Simulation summary

Q: What does DFT (r2SCAN) give for an O atom (bonded to 1 In and 2 Ga; 3.29 Å from the defect) at an O vacancy (charge +2; the missing O was bonded to 1 In, 1 Ga and 2 Zn; nearest metals Zn at 1.8 Å, Zn at 1.8 Å, Ga at 2.7 Å, In at 3.0 Å and Zn at 3.0 Å) in a-InGaZnO4 obtained at a quenching rate of 3 K ps⁻¹ (remark: not checked against measurements; a learned potential made the glass; includes a lasting rearrangement of the glass; without the cell's charged background, about 0.2 eV higher per unit of positive charge; with the core hole its sign may differ)?
A: The initial-state O 1s binding-energy shift (relative to its element's mean in the defect-free film) is 0.58 eV and the initial-state O 1s binding-energy shift (relative to the same atom without the defect) is 0.32 eV.

Task: estimate the TASK on r2SCAN geometries result for the P63mc phase of GaN incorporating 2.7×10²¹ Be atoms per cm³ in place of 6.25% of its Ga atoms (non-SOC calculation, ordered array of neutral impurities, host at its undoped r2SCAN lattice constants) (remark: not checked against measurements).
Answer: shift of the valence band edge on doping (aligned at the host's cores) 0.148 eV, spectral weight kept by the valence band edge 92 %, share of the valence band edge on Be 0.8 %, shift of the conduction band edge on doping (aligned at the host's cores) 0.180 eV, spectral weight kept by the conduction band edge 99 % and share of the conduction band edge on Be 0.8 %

Task: estimate the HISS result for O vacancy with added F near the amorphous HfO2/amorphous In2O3 interface (z = 6.5 Å into amorphous In2O3, with z = 0 at interface 1) (remark: one site in one model; not checked against measurements).
Answer: binding energy (positive if bound) relative to a free F atom (charge +1 before and after) 6.06 eV

Task: estimate the rev-vdW-DF2 result for surface-bound SiCl2I on silicon-terminated tetragonal WSi2(112).
Answer: net Bader charge on the adsorbate -0.28 e, work function change on adsorption (one adsorbate per 1.24 nm²) 0.33 eV and highest harmonic wavenumber of the adsorbate 530 cm-1

Q: What does HISS + one-dimensional multiphonon theory with HSE06 coupling give for Pd on Si's site in alpha-quartz SiO2 (P3221) (net spin 1 μB at charge +1 and 2 μB at charge 0) (remark: the spin is unsure; a lower state was found; from an extrapolated curve; such values missed their lab check badly, and real capture can be far faster)?
A: The direct multiphonon capture cross-section at 300 K (hole capture at charge 0) is 6.8e-16 cm².

Task: estimate the r2SCAN+rVV10 result for tetragonal (P42/nmc) HfO2 with Si on 6.25% of the cation sites (clamped to the polar phase's (001) plane at -1% biaxial strain, in its own lowest orientation, one quasi-random Hf30Si2O64 cell) (remark: the tetragonal cell is distorted, and is tetragonal only on average).
Answer: effective coordination number of Si 4.0, mean bond length of Si 1.663 Å, effective coordination number of Hf 6.4, mean bond length of Hf 2.113 Å, effective coordination number of O 3.0 and mean bond length of O 2.058 Å

Q: What does CCSD(T)//ωB97X-D3(BJ) give for the gas-phase dissociative electron attachment e⁻ + Se(SMe)2 → Se(SMe)⁻ + SMe (remark: not checked against measurements)?
A: The thermochemical threshold energy at 0 K is 0.24 eV.

Q: What does PBEsol on rescaled r2SCAN geometries give for an isolated 3.07 nm thick (100) slab of orthorhombic nickel monosilicide (Pnma) (slab of 48 atomic layers cleaved to leave Si 0.87 Å above the underlying Ni plane on each face)?
A: The density of states at the Fermi level is 0.333 states/(eV atom).

Q: What does DFT (r2SCAN) give for a Br_{O} center in monoclinic hafnium oxide (3-coordinate O site, mean O–Hf bond length 2.08 Å, spin-only moments 0 μB (charge +1) and 1 μB (charge 0)) (remark: the host also self-traps holes; such values missed their lab check)?
A: The emission width at 0 K (hole capture at charge 0) is 0.50 eV.

Q: What does DD-PBE0 give for hydrogen interstitial defect in a-Ga-Zn-O, Ga/Zn = 2/1 (sample #3 (168 atoms), Fermi level at the CBM, relative to ½H2) (remark: a learned potential made the glass; not checked against measurements)?
A: The formation energy at the most stable site (charge +1) is 0.03 eV and the formation energy at the most stable site (charge -1, counting only the hydride at -1) is -0.17 eV.

Q: What does LC-ωPBE-D3(BJ)/SMD//B3LYP-D4 with no outer waters give for [Co(H2O)6]²⁺ + C2H3N ⇌ [Co(C2H3N)(H2O)5]²⁺ + H2O in water (ligand, in any protonation state: acetonitrile) (remark: the same calculation in ωB97M-V/SMD missed its lab check; the method's mean absolute error on like measurements is 8.8 log units)?
A: The log10 of the binding constant at 25 °C is 0.5.

Task: estimate the r2SCAN-D4/SMD//B3LYP-D4 result for the aqueous cleavage of the Si-N bond of Si(NH2)3-NH2 (a cluster model of silicon nitride) by H2O2 (keeping its O-O bond) (3 further explicit waters, etchant at 1 mol/L, associative path) (remark: this method missed its lab check; the change with temperature is unreliable; ωB97M-V's Si-N barriers are far below those from measured etch rates).
Answer: log10 of the Eyring rate per bond in s⁻¹ (80 °C, 1 mol/L of etchant) 5.4